Calculated properties

Q: What does DFT (r2SCAN) give for Ca₂Mg₂CuP₃ (P6₃/mmc, #194)?
A: The stiffness coefficient c11 is 148 GPa, the stiffness coefficient c12 is 44.0 GPa, the stiffness coefficient c13 is 31.5 GPa, the stiffness coefficient c33 is 108 GPa and the stiffness coefficient c44 is 48.1 GPa.

Q: What does DFT (r2SCAN) give for RhIrSn₄ (P4/mmm, #123)?
A: The stiffness coefficient c11 is 167 GPa, the stiffness coefficient c12 is 103 GPa, the stiffness coefficient c13 is 95.4 GPa, the stiffness coefficient c33 is 173 GPa, the stiffness coefficient c44 is 33.4 GPa and the stiffness coefficient c66 is 40.1 GPa.

Task: estimate the DFT (r2SCAN) result for BaZnOSe (Cmcm, #63).
Answer: stiffness coefficient c11 121 GPa, stiffness coefficient c12 49.6 GPa, stiffness coefficient c13 17.0 GPa, stiffness coefficient c22 84.5 GPa, stiffness coefficient c23 27.7 GPa and stiffness coefficient c33 138 GPa

Task: estimate the r²SCAN+rVV10 result for C₂₃H₃₂N₄ (P1, #1).
Answer: stiffness coefficient c24 -0.9 GPa, stiffness coefficient c25 -3.4 GPa, stiffness coefficient c26 -3.1 GPa, stiffness coefficient c34 -3.3 GPa, stiffness coefficient c35 -4.4 GPa and stiffness coefficient c36 0.5 GPa

Task: estimate the r²SCAN+rVV10 result for BaSrZn (P4/nmm, #129).
Answer: stiffness coefficient c11 39.0 GPa, stiffness coefficient c12 7.9 GPa, stiffness coefficient c13 8.7 GPa, stiffness coefficient c33 30.0 GPa, stiffness coefficient c44 8.5 GPa and stiffness coefficient c66 14.4 GPa

Task: estimate the DFT (r2SCAN) result for RhGeSe (P21).
Answer: stiffness coefficient c44 69.5 GPa, stiffness coefficient c55 67.6 GPa, stiffness coefficient c66 83.0 GPa, stiffness coefficient c15 12.3 GPa, stiffness coefficient c25 -16.5 GPa and stiffness coefficient c35 -24.5 GPa

Q: What does DFT (r2SCAN) give for Sr2ScPd4Ge3 (P-4m2)?
A: The stiffness coefficient c11 is 134 GPa, the stiffness coefficient c12 is 51.0 GPa, the stiffness coefficient c13 is 80.0 GPa, the stiffness coefficient c33 is 128 GPa, the stiffness coefficient c44 is 36.2 GPa and the stiffness coefficient c66 is 32.1 GPa.

Task: estimate the DFT (r2SCAN) result for BaAuF₆ (P1̄, #2).
Answer: stiffness coefficient c24 3.1 GPa, stiffness coefficient c25 6.4 GPa, stiffness coefficient c26 0.4 GPa, stiffness coefficient c34 9.8 GPa, stiffness coefficient c35 2.8 GPa and stiffness coefficient c36 4.3 GPa

Task: estimate the r²SCAN+U result for CoGaAlO4 (P41).
Answer: stiffness coefficient c11 371 GPa, stiffness coefficient c12 117 GPa, stiffness coefficient c13 165 GPa, stiffness coefficient c33 295 GPa, stiffness coefficient c44 128 GPa and stiffness coefficient c66 77.0 GPa

Task: estimate the DFT (r2SCAN) result for Sr₂In₆Sn (P3̄m1, #164).
Answer: stiffness coefficient c11 60.8 GPa, stiffness coefficient c12 33.4 GPa, stiffness coefficient c13 28.8 GPa, stiffness coefficient c33 66.9 GPa, stiffness coefficient c44 16.0 GPa and stiffness coefficient c14 -4.1 GPa

Task: estimate the r²SCAN+U result for LuTiO3 (Pnma).
Answer: stiffness coefficient c44 59.4 GPa, stiffness coefficient c55 76.7 GPa and stiffness coefficient c66 93.2 GPa

Q: What does DFT (r2SCAN) give for Pd5In2Sn (I4/mmm)?
A: The stiffness coefficient c11 is 220 GPa, the stiffness coefficient c12 is 69.8 GPa, the stiffness coefficient c13 is 141 GPa, the stiffness coefficient c33 is 159 GPa, the stiffness coefficient c44 is 61.2 GPa and the stiffness coefficient c66 is 0.0 GPa.